Simulation summary

silver at the Σ9 (114)[1-10] symmetric tilt grain boundary in fcc copper, substitutional at a Cu site 0.6 Å from the GB plane, one solute per 1.08 nm² by DFT (r2SCAN) (remark: this method missed its lab check) -> solute segregation energy, referenced to a substitutional site in bulk Cu (negative values favour segregation) 0.01 eV